Computed values

Within SOGGA11, Cd2Hg4Se3S3 [P1] is found to have an energy of mixing from CdHg2Se3 and CdHg2S3 in the Cc structure of 6.144 meV/atom.